Computed values

Crystal, Space group, System, Theory, Remark, Result
amorphous SiO2 with 4.1 OH per 100 Å² of surface, -, "tetrakis(dimethylamido)hafnium adsorbed on a full inhibitor layer of trimethoxy(phenyl)silane (bound by SiPh(OMe)3 + H* → SiC8H11O2* + CH4O; 2.1 per nm²), surface cell area 1.45 nm², p = 10 Pa", transition-state theory on ωB97M-V//r2SCAN+rVV10, not checked against measurements; one patch of a glass that a learned potential made; the slab has a lower form; with estimated vibrations, "log10 of the equilibrium fractional coverage by the intact molecule at 250 °C, ignoring reactions -7.1"
Ru, P63/mmc, "Ru vacancy at the prismatic ⟨a⟩ edge dislocation, Burgers vector 1/3⟨11-20⟩, line along [0001], glide plane (1-100), one defect per 8.5 Å of line", PBEsol, the same calculation in r2SCAN missed its lab check in other metals, "defect–dislocation interaction energy, with attraction counted as positive 2.09 eV"
pristine Cu(111) slab, -, "band of the bend of CH bonded to two C (mixed with the bend of CH bonded to two C and Cu; bend of NH bonded to C and two Cu; the 2nd highest in wavenumber of 8 such; one mode per cell) at the reacting site after the step aniline → NHPh* + H* (aniline dissociates at a bond to H), computational cell 0.9 nm² in area", rev-vdW-DF2, not checked against measurements; the product may have lower forms, I_IR per cell (E ⊥ surface) 0.9 km/mol
Al-site Si at the [1-10] symmetric tilt Σ3 (111) grain boundary in CsCl-type IrAl, -, Γ = 1/0.62 atoms/nm², RPBE, not checked against measurements, "ΔE_seg for the lowest-energy segregation site, bulk IrAl substitutional reference (negative = attractive) -0.94 eV"
F interstitial at the coincidence-site-lattice interface between tetragonal WSi2(110) and Ti-terminated TiN(111), -, "A = 0.71 nm² per solute, coincidence lattice of 4:9 surface meshes, azimuthal rotation 0.2°, TiN strained by 1.2% and 0.4%", PBEsol, "the same calculation in r2SCAN missed its lab check; an idealized interface, with no sites tried inside the TiN; the conductor would break within itself first", "change in Griffith work of interfacial separation per solute atom (Rice-Wang, negative if embrittling), solute on the WSi2 fracture surface -2.57 eV"
"hydroxylated monoclinic HfO2(-111), with 2.3 terminal OH and 2.3 bridging OH per nm²", -, "Cl atom (in Cl5Si2; bonded to Si; one of 3 alike) of the adsorbed product of the step O-H* + Si2Cl6 → O-Si(SiCl3)Cl2* + HCl (SiCl3 = trichlorosilyl), coverage 0.76 per nm²", r2SCAN+rVV10, the product may have lower forms, d(Cl–Si) 2.05 Å; height relative to the topmost heavy atom of the surface before adsorption 4.2 Å
reaction TaOBr(g) + e⁻ → TaO(g) + Br⁻(g), -, -, CCSD(T)//ωB97X-D3(BJ), not checked against measurements; a ground state's spin is unsure, thermodynamic threshold energy at 0 K 0.26 eV
complex formation step Ba(H2O)9²⁺ + F⁻ ⇄ BaF(H2O)7⁺ + 2 H2O in aqueous medium, -, -, PBE0-D3(BJ)/SMD//B3LYP-D4 with no outer waters, the same calculation in ωB97M-V/SMD missed its lab check; the method's mean absolute error on like measurements is 8.8 log units, common logarithm of the equilibrium binding constant at 25 °C 12.0
antipolar o-ZrO2 (Pbca) with 3.12% Sr cation substitution compensated by 1.56% vacancies on the O sublattice, -, "0 GPa, Zr31SrO63 quasirandom supercell, single configuration", HSE06 on r2SCAN+rVV10 geometries, not checked against measurements, "HOMO energy relative to the polar Pca2_1 phase, anion-aligned -0.11 eV; E_CBM − E_CBM(polar Pca21 phase), aligned at the anions 0.19 eV"
Cu in place of one Al atom 4.7 Å below the Al-terminated θ-CuAl2(001) surface, -, -, rev-vdW-DF2, -, height h of Cu above the top atoms of the bare surface -4.66 Å; Cu displacement from the ideal lattice site 0.06 Å; shortest Cu–Al distance 2.59 Å; d_Cu–Cu (Cu atom to closest Cu) 2.60 Å; Bader charge of the copper atom -0.40 e; largest atomic displacement in the host lattice 0.13 Å
2H-MoSe2, -, interstitial Mg (Mg_i), r2SCAN+rVV10 with HSE06 band edges, a charge may not be stable; a lower state may be missing, charge-state transition level (2+/+) referenced to the VBM 1.12 eV; charge-state transition level (2+/+) under the CBM 0.28 eV
β-Si3N4, P63/m, "N on Si's site, net spin 0 μB at charge +1 and 1 μB at charge 0", DD-r2SCAN, a lower electronic state was found; such values missed their lab check, "vertical optical emission energy, conduction band to defect, charge +1 before capture 2.66 eV; optical ionization energy (vertical) for electron detrapping from charge 0 6.55 eV; vertical emission energy for radiative hole capture at charge state 0 0.40 eV; vertical optical transition energy for hole ionization at q = +1 4.29 eV"